Relaxed structures from a DFT study of Ir(C2H4)2(acac) adsorbed on Ir(211) precovered with 2.2 B per nm²

They can include metastable forms and reference structures, such as a clean host or a free molecule. Learned potentials proposed many of the starting structures, and made any amorphous part.

A slab (B4C9H15Ir121O2), relaxed in rev-vdW-DF2 with the first 60 atoms held:
151
Lattice="13.643 0 0 -2.7286 13.3674 0 0 0 27.5" pbc="T T F"
Ir 6.822 0 6
Ir -0.273 1.337 6
Ir 6.276 2.674 6
Ir -0.819 4.01 6
Ir 5.73 5.347 6
Ir -1.364 6.684 6
Ir 5.184 8.02 6
Ir -1.91 9.357 6
Ir 4.639 10.694 6
Ir -2.456 12.031 6
Ir 2.183 0.446 6.788
Ir 8.732 1.782 6.788
Ir 1.637 3.119 6.788
Ir 8.186 4.456 6.788
Ir 1.091 5.792 6.788
Ir 7.64 7.129 6.788
Ir 0.546 8.466 6.788
Ir 7.094 9.803 6.788
Ir 0 11.139 6.788
Ir 6.549 12.476 6.788
Ir 11.187 0.891 7.575
Ir 4.093 2.228 7.575
Ir 10.642 3.565 7.575
Ir 3.547 4.901 7.575
Ir 10.096 6.238 7.575
Ir 3.002 7.575 7.575
Ir 9.55 8.912 7.575
Ir 2.456 10.248 7.575
Ir 9.004 11.585 7.575
Ir 1.91 12.922 7.575
Ir 0 0 8.363
Ir 6.549 1.337 8.363
Ir -0.546 2.674 8.363
Ir 6.003 4.01 8.363
Ir -1.091 5.347 8.363
Ir 5.457 6.684 8.363
Ir -1.637 8.02 8.363
Ir 4.912 9.357 8.363
Ir -2.183 10.694 8.363
Ir 4.366 12.031 8.363
Ir 9.004 0.446 9.151
Ir 1.91 1.782 9.151
Ir 8.459 3.119 9.151
Ir 1.364 4.456 9.151
Ir 7.913 5.792 9.151
Ir 0.819 7.129 9.151
Ir 7.367 8.466 9.151
Ir 0.273 9.803 9.151
Ir 6.822 11.139 9.151
Ir -0.273 12.476 9.151
Ir 4.366 0.891 9.938
Ir 10.914 2.228 9.938
Ir 3.82 3.565 9.938
Ir 10.369 4.901 9.938
Ir 3.274 6.238 9.938
Ir 9.823 7.575 9.938
Ir 2.729 8.912 9.938
Ir 9.277 10.248 9.938
Ir 2.183 11.585 9.938
Ir 8.732 12.922 9.938
Ir 13.344 1.333 10.708
Ir 6.244 2.669 10.71
Ir 12.798 4.008 10.705
Ir 5.704 5.338 10.7
Ir 12.251 6.676 10.705
Ir 5.152 8.017 10.712
Ir 11.708 9.352 10.707
Ir 4.602 10.687 10.701
Ir 11.156 12.024 10.699
Ir 4.065 13.363 10.704
Ir 2.14 0.44 11.47
Ir 8.688 1.769 11.473
Ir 1.605 3.111 11.457
Ir 8.153 4.45 11.45
Ir 1.062 5.786 11.461
Ir 7.592 7.125 11.475
Ir 0.51 8.458 11.465
Ir 7.051 9.793 11.471
Ir -0.038 11.131 11.47
Ir 6.505 12.468 11.47
Ir 11.161 0.888 12.235
Ir 9.527 8.904 12.234
Ir 1.899 12.925 12.234
Ir 4.077 2.264 12.288
Ir 10.645 3.566 12.257
Ir 3.556 4.899 12.282
Ir 10.097 6.238 12.256
Ir 2.977 7.562 12.3
Ir 2.453 10.225 12.28
Ir 9.006 11.585 12.263
Ir 5.999 4.014 13.095
Ir -1.091 5.347 13.136
Ir 6.587 1.376 13.18
Ir -0.53 2.706 13.167
Ir 5.492 6.669 13.17
Ir -1.599 7.984 13.178
Ir 4.947 9.365 13.201
Ir -2.151 10.734 13.172
Ir 4.409 12.007 13.169
Ir -2.683 13.347 13.178
Ir 9.031 0.448 13.822
Ir 1.908 1.792 13.791
Ir 8.445 3.144 13.778
Ir 1.33 4.449 13.762
Ir 7.906 5.766 13.78
Ir 0.794 7.113 13.787
Ir 7.399 8.468 13.819
Ir 0.259 9.796 13.783
Ir 6.802 11.134 13.783
Ir -0.259 12.483 13.806
Ir 4.284 0.884 14.539
B 12.629 1.191 14.527
Ir 10.282 4.886 14.505
B 11.002 9.2 14.523
Ir 2.106 11.574 14.537
B 3.395 13.229 14.542
Ir 10.826 2.257 14.555
Ir 3.773 3.546 14.623
Ir 3.202 6.223 14.574
Ir 9.756 7.514 14.556
Ir 2.672 8.935 14.594
Ir 9.201 10.275 14.558
Ir 8.668 12.862 14.56
B 4.641 7.884 14.7
H 6.998 2.741 16.345
H 2.101 9.11 16.328
C 3.152 4.247 16.601
O 2.921 5.613 16.585
O 5.893 5.721 16.619
H 6.969 8.149 16.616
C 4.5 3.722 16.663
H 7.88 4.263 16.731
C 5.743 4.459 16.691
H 1.065 3.757 16.774
Ir 4.455 7.209 16.788
C 6.987 3.664 16.945
C 3.134 8.962 16.877
H 4.594 2.709 17.067
H 5.882 9.545 17.081
H 3.673 9.894 17.058
H 2.167 2.42 17.205
C 6.091 8.476 17.187
C 2.019 3.507 17.262
H 2.061 7.37 17.906
H 6.999 3.371 18.011
C 2.918 8.049 17.952
H 1.955 3.813 18.321
C 5.744 7.783 18.394
H 6.355 6.938 18.72
H 3.231 8.333 18.958
H 5.258 8.327 19.207

A slab (B4C9H15Ir121O2), relaxed in rev-vdW-DF2 with the first 60 atoms held:
151
Lattice="13.643 0 0 -2.7286 13.3674 0 0 0 27.5" pbc="T T F"
Ir 6.822 0 6
Ir -0.273 1.337 6
Ir 6.276 2.674 6
Ir -0.819 4.01 6
Ir 5.73 5.347 6
Ir -1.364 6.684 6
Ir 5.184 8.02 6
Ir -1.91 9.357 6
Ir 4.639 10.694 6
Ir -2.456 12.031 6
Ir 2.183 0.446 6.788
Ir 8.732 1.782 6.788
Ir 1.637 3.119 6.788
Ir 8.186 4.456 6.788
Ir 1.091 5.792 6.788
Ir 7.64 7.129 6.788
Ir 0.546 8.466 6.788
Ir 7.094 9.803 6.788
Ir 0 11.139 6.788
Ir 6.549 12.476 6.788
Ir 11.187 0.891 7.575
Ir 4.093 2.228 7.575
Ir 10.642 3.565 7.575
Ir 3.547 4.901 7.575
Ir 10.096 6.238 7.575
Ir 3.002 7.575 7.575
Ir 9.55 8.912 7.575
Ir 2.456 10.248 7.575
Ir 9.004 11.585 7.575
Ir 1.91 12.922 7.575
Ir 0 0 8.363
Ir 6.549 1.337 8.363
Ir -0.546 2.674 8.363
Ir 6.003 4.01 8.363
Ir -1.091 5.347 8.363
Ir 5.457 6.684 8.363
Ir -1.637 8.02 8.363
Ir 4.912 9.357 8.363
Ir -2.183 10.694 8.363
Ir 4.366 12.031 8.363
Ir 9.004 0.446 9.151
Ir 1.91 1.782 9.151
Ir 8.459 3.119 9.151
Ir 1.364 4.456 9.151
Ir 7.913 5.792 9.151
Ir 0.819 7.129 9.151
Ir 7.367 8.466 9.151
Ir 0.273 9.803 9.151
Ir 6.822 11.139 9.151
Ir -0.273 12.476 9.151
Ir 4.366 0.891 9.938
Ir 10.914 2.228 9.938
Ir 3.82 3.565 9.938
Ir 10.369 4.901 9.938
Ir 3.274 6.238 9.938
Ir 9.823 7.575 9.938
Ir 2.729 8.912 9.938
Ir 9.277 10.248 9.938
Ir 2.183 11.585 9.938
Ir 8.732 12.922 9.938
Ir 13.342 1.334 10.705
Ir 6.247 2.665 10.701
Ir 12.796 4.011 10.704
Ir 5.705 5.339 10.698
Ir 12.251 6.677 10.705
Ir 5.155 8.017 10.707
Ir 11.707 9.353 10.705
Ir 4.6 10.686 10.699
Ir 11.157 12.027 10.699
Ir 4.065 13.362 10.705
Ir 8.155 4.45 11.449
Ir 2.141 0.444 11.476
Ir 8.688 1.771 11.48
Ir 1.598 3.108 11.46
Ir 1.063 5.792 11.461
Ir 7.596 7.125 11.476
Ir 0.511 8.456 11.469
Ir 7.05 9.793 11.471
Ir -0.039 11.134 11.469
Ir 6.506 12.472 11.472
Ir 11.166 0.892 12.237
Ir 9.531 8.906 12.236
Ir 4.09 2.234 12.28
Ir 10.642 3.568 12.26
Ir 3.548 4.897 12.265
Ir 10.095 6.239 12.257
Ir 2.989 7.535 12.287
Ir 2.438 10.242 12.264
Ir 9.004 11.586 12.262
Ir 1.895 12.945 12.261
Ir 6.002 4.01 13.085
Ir -1.093 5.351 13.149
Ir 6.588 1.381 13.182
Ir -0.529 2.718 13.168
Ir 5.508 6.648 13.155
Ir -1.61 7.99 13.166
Ir 4.943 9.4 13.161
Ir -2.157 10.747 13.178
Ir 4.406 12.012 13.162
Ir -2.679 13.353 13.171
Ir 9.034 0.452 13.821
Ir 1.911 1.806 13.792
Ir 8.439 3.149 13.786
Ir 1.324 4.472 13.753
Ir 7.908 5.764 13.787
Ir 0.794 7.126 13.799
Ir 7.397 8.473 13.817
Ir 0.238 9.79 13.783
Ir 6.804 11.136 13.784
Ir -0.253 12.477 13.802
B 4.377 7.854 14.419
B 12.615 1.194 14.506
Ir 3.773 3.544 14.489
Ir 10.284 4.886 14.509
B 11.003 9.205 14.523
B 3.328 13.217 14.484
Ir 10.821 2.262 14.56
Ir 9.752 7.517 14.555
Ir 2.606 8.961 14.573
Ir 9.197 10.276 14.559
Ir 2.104 11.515 14.566
Ir 8.667 12.862 14.561
Ir 4.27 0.907 14.654
Ir 3.218 6.162 14.739
H -0.901 13.275 16.273
O 4.437 3.985 16.381
H 0.671 1.327 16.497
H 6.192 5.923 16.474
C 4.123 5.34 16.567
C 1.599 0.835 16.802
Ir 3.209 2.315 16.839
C 2.773 5.789 16.838
H 0.271 6.667 16.826
H -0.548 5.071 16.928
H 5.866 1.703 17.064
O 1.573 3.706 17.12
C 1.587 4.966 17.052
C 5.316 6.07 17.123
H 5.116 7.147 17.207
C 0.288 5.677 17.302
H 2.693 6.778 17.301
C 4.968 1.402 17.611
H 4.899 0.325 17.782
C 2.09 1.034 18.111
H 5.555 5.667 18.122
H 0.159 5.807 18.391
H 2.709 0.256 18.567
C 4.429 2.314 18.588
H 4.901 3.293 18.703
H 1.528 1.653 18.817
H 3.957 1.94 19.498

A slab (B4C9H15Ir121O2), relaxed in rev-vdW-DF2 with the first 60 atoms held:
151
Lattice="13.643 0 0 -2.7286 13.3674 0 0 0 27.5" pbc="T T F"
Ir 6.822 0 6
Ir -0.273 1.337 6
Ir 6.276 2.674 6
Ir -0.819 4.01 6
Ir 5.73 5.347 6
Ir -1.364 6.684 6
Ir 5.184 8.02 6
Ir -1.91 9.357 6
Ir 4.639 10.694 6
Ir -2.456 12.031 6
Ir 2.183 0.446 6.788
Ir 8.732 1.782 6.788
Ir 1.637 3.119 6.788
Ir 8.186 4.456 6.788
Ir 1.091 5.792 6.788
Ir 7.64 7.129 6.788
Ir 0.546 8.466 6.788
Ir 7.094 9.803 6.788
Ir 0 11.139 6.788
Ir 6.549 12.476 6.788
Ir 11.187 0.891 7.575
Ir 4.093 2.228 7.575
Ir 10.642 3.565 7.575
Ir 3.547 4.901 7.575
Ir 10.096 6.238 7.575
Ir 3.002 7.575 7.575
Ir 9.55 8.912 7.575
Ir 2.456 10.248 7.575
Ir 9.004 11.585 7.575
Ir 1.91 12.922 7.575
Ir 0 0 8.363
Ir 6.549 1.337 8.363
Ir -0.546 2.674 8.363
Ir 6.003 4.01 8.363
Ir -1.091 5.347 8.363
Ir 5.457 6.684 8.363
Ir -1.637 8.02 8.363
Ir 4.912 9.357 8.363
Ir -2.183 10.694 8.363
Ir 4.366 12.031 8.363
Ir 9.004 0.446 9.151
Ir 1.91 1.782 9.151
Ir 8.459 3.119 9.151
Ir 1.364 4.456 9.151
Ir 7.913 5.792 9.151
Ir 0.819 7.129 9.151
Ir 7.367 8.466 9.151
Ir 0.273 9.803 9.151
Ir 6.822 11.139 9.151
Ir -0.273 12.476 9.151
Ir 4.366 0.891 9.938
Ir 10.914 2.228 9.938
Ir 3.82 3.565 9.938
Ir 10.369 4.901 9.938
Ir 3.274 6.238 9.938
Ir 9.823 7.575 9.938
Ir 2.729 8.912 9.938
Ir 9.277 10.248 9.938
Ir 2.183 11.585 9.938
Ir 8.732 12.922 9.938
Ir 13.345 1.335 10.706
Ir 6.246 2.671 10.702
Ir 12.797 4.009 10.706
Ir 5.699 5.34 10.709
Ir 12.252 6.678 10.704
Ir 5.156 8.018 10.704
Ir 11.708 9.353 10.707
Ir 4.603 10.686 10.701
Ir 11.157 12.025 10.699
Ir 4.062 13.36 10.711
Ir 2.144 0.441 11.472
Ir 8.685 1.769 11.473
Ir 1.605 3.112 11.456
Ir 8.152 4.448 11.451
Ir 1.058 5.785 11.46
Ir 7.593 7.124 11.475
Ir 0.508 8.459 11.471
Ir 7.052 9.794 11.469
Ir -0.037 11.132 11.464
Ir 6.506 12.47 11.472
Ir 11.165 0.89 12.235
Ir 2.991 7.566 12.234
Ir 9.525 8.904 12.235
Ir 4.093 2.235 12.283
Ir 10.64 3.565 12.256
Ir 3.551 4.867 12.286
Ir 10.104 6.239 12.26
Ir 2.444 10.269 12.281
Ir 9.002 11.585 12.261
Ir 1.886 12.925 12.299
Ir 6 4.006 13.095
Ir -1.091 5.344 13.13
Ir 6.577 1.36 13.166
Ir -0.53 2.712 13.168
Ir 5.507 6.658 13.183
Ir -1.594 7.988 13.172
Ir 4.941 9.392 13.173
Ir -2.157 10.736 13.179
Ir 4.403 12.035 13.199
Ir -2.682 13.344 13.18
Ir 9.034 0.456 13.819
Ir 1.897 1.801 13.775
Ir 8.44 3.138 13.781
Ir 1.336 4.459 13.777
Ir 7.912 5.764 13.777
Ir 0.818 7.113 13.8
Ir 7.394 8.473 13.821
Ir 0.26 9.794 13.783
Ir 6.801 11.134 13.784
Ir -0.278 12.47 13.795
B 12.63 1.194 14.524
Ir 10.281 4.881 14.506
Ir 3.187 6.208 14.537
B 4.481 7.87 14.541
Ir 2.646 8.885 14.535
B 10.999 9.198 14.521
Ir 4.303 0.878 14.577
Ir 10.826 2.259 14.558
Ir 3.768 3.577 14.625
Ir 9.756 7.513 14.554
Ir 9.195 10.275 14.559
Ir 2.15 11.536 14.594
Ir 8.67 12.864 14.559
B 3.545 13.278 14.702
H 1.698 11.169 16.339
H 6.42 5.583 16.351
H 8.524 0.595 16.616
O 3.802 1.337 16.585
O 6.578 2.404 16.611
C 3.479 2.685 16.604
C 5.945 3.506 16.686
C 4.512 3.697 16.662
H 7.833 4.527 16.716
Ir 5.843 0.471 16.788
H 1.369 2.315 16.796
C 6.778 4.725 16.941
C 2.589 11.707 16.886
H 4.202 4.664 17.069
H 3.451 11.062 17.063
H 5.346 12.255 17.092
H 1.86 3.978 17.219
C 5.117 13.32 17.191
C 2.152 2.921 17.276
H 0.981 12.753 17.918
H 6.683 4.991 18.01
C 2.036 12.467 17.961
H 2.223 2.617 18.335
C 7.254 0.461 18.395
H 7.483 1.481 18.714
H 2.441 12.331 18.966
H 4.294 13.143 19.213

A slab (B4C9H15Ir121O2), relaxed in rev-vdW-DF2 with the first 60 atoms held:
151
Lattice="13.643 0 0 -2.7286 13.3674 0 0 0 27.5" pbc="T T F"
Ir 6.822 0 6
Ir -0.273 1.337 6
Ir 6.276 2.674 6
Ir -0.819 4.01 6
Ir 5.73 5.347 6
Ir -1.364 6.684 6
Ir 5.184 8.02 6
Ir -1.91 9.357 6
Ir 4.639 10.694 6
Ir -2.456 12.031 6
Ir 2.183 0.446 6.788
Ir 8.732 1.782 6.788
Ir 1.637 3.119 6.788
Ir 8.186 4.456 6.788
Ir 1.091 5.792 6.788
Ir 7.64 7.129 6.788
Ir 0.546 8.466 6.788
Ir 7.094 9.803 6.788
Ir 0 11.139 6.788
Ir 6.549 12.476 6.788
Ir 11.187 0.891 7.575
Ir 4.093 2.228 7.575
Ir 10.642 3.565 7.575
Ir 3.547 4.901 7.575
Ir 10.096 6.238 7.575
Ir 3.002 7.575 7.575
Ir 9.55 8.912 7.575
Ir 2.456 10.248 7.575
Ir 9.004 11.585 7.575
Ir 1.91 12.922 7.575
Ir 0 0 8.363
Ir 6.549 1.337 8.363
Ir -0.546 2.674 8.363
Ir 6.003 4.01 8.363
Ir -1.091 5.347 8.363
Ir 5.457 6.684 8.363
Ir -1.637 8.02 8.363
Ir 4.912 9.357 8.363
Ir -2.183 10.694 8.363
Ir 4.366 12.031 8.363
Ir 9.004 0.446 9.151
Ir 1.91 1.782 9.151
Ir 8.459 3.119 9.151
Ir 1.364 4.456 9.151
Ir 7.913 5.792 9.151
Ir 0.819 7.129 9.151
Ir 7.367 8.466 9.151
Ir 0.273 9.803 9.151
Ir 6.822 11.139 9.151
Ir -0.273 12.476 9.151
Ir 4.366 0.891 9.938
Ir 10.914 2.228 9.938
Ir 3.82 3.565 9.938
Ir 10.369 4.901 9.938
Ir 3.274 6.238 9.938
Ir 9.823 7.575 9.938
Ir 2.729 8.912 9.938
Ir 9.277 10.248 9.938
Ir 2.183 11.585 9.938
Ir 8.732 12.922 9.938
Ir 13.343 1.333 10.706
Ir 6.248 2.671 10.711
Ir 12.797 4.01 10.705
Ir 5.702 5.336 10.702
Ir 12.252 6.678 10.709
Ir 5.158 8.015 10.7
Ir 11.708 9.352 10.708
Ir 4.602 10.687 10.691
Ir 11.155 12.025 10.7
Ir 4.063 13.365 10.715
Ir 8.153 4.446 11.45
Ir 2.138 0.441 11.469
Ir 8.688 1.77 11.476
Ir 1.598 3.109 11.454
Ir 1.059 5.792 11.467
Ir 7.597 7.123 11.474
Ir 0.513 8.458 11.476
Ir 7.055 9.793 11.471
Ir -0.037 11.128 11.464
Ir 6.501 12.47 11.47
Ir 11.163 0.89 12.234
Ir 9.531 8.904 12.234
Ir 4.098 2.216 12.275
Ir 10.645 3.566 12.261
Ir 3.549 4.897 12.257
Ir 10.096 6.237 12.26
Ir 2.981 7.593 12.268
Ir 2.45 10.25 12.285
Ir 9.002 11.585 12.261
Ir 1.898 12.943 12.271
Ir 5.995 3.997 13.122
Ir -1.089 5.349 13.139
Ir 4.95 9.417 13.126
Ir 6.589 1.347 13.222
Ir -0.528 2.702 13.165
Ir 5.523 6.63 13.158
Ir -1.599 7.986 13.182
Ir -2.157 10.733 13.175
Ir 4.378 12.033 13.188
Ir -2.686 13.345 13.185
Ir 9.036 0.448 13.815
Ir 1.913 1.802 13.785
Ir 8.433 3.139 13.784
Ir 1.325 4.441 13.77
Ir 7.911 5.76 13.787
Ir 0.809 7.118 13.808
Ir 7.396 8.474 13.81
Ir 0.26 9.797 13.789
Ir 6.796 11.139 13.788
Ir -0.278 12.474 13.789
B 4.341 7.833 14.327
B 12.629 1.192 14.532
Ir 3.713 3.585 14.503
Ir 10.282 4.88 14.508
B 10.999 9.2 14.527
Ir 2.075 11.58 14.524
Ir 4.317 0.891 14.567
Ir 10.826 2.256 14.555
Ir 3.17 6.13 14.57
Ir 9.75 7.515 14.554
Ir 9.193 10.274 14.558
Ir 8.67 12.863 14.561
Ir 2.648 8.96 14.687
B 3.568 13.252 14.791
H 3.94 1.529 16.324
H 8.559 0.004 16.432
H 6.307 9.191 16.452
O 4.576 11.023 16.602
C 4.272 9.801 16.784
Ir 3.237 12.615 16.787
C 4.142 0.523 16.862
H 5.199 7.838 16.877
C 2.924 9.244 16.858
H 7.61 1.466 16.993
H 0.538 13.257 17.003
C 7.756 0.385 17.075
C 5.437 8.895 17.057
H 2.923 8.196 17.179
H -0.304 9.656 17.226
H 0.619 8.141 17.446
C 1.792 9.968 17.425
C 0.547 9.192 17.749
O 1.79 11.198 17.703
C 5.023 0.731 17.961
H 5.596 1.661 18.019
H 5.708 9.019 18.12
C 4.75 13.064 18.297
H 5.312 12.156 18.526
H 0.347 9.265 18.829
H 4.743 0.295 18.924
H 7.122 0.244 19.17
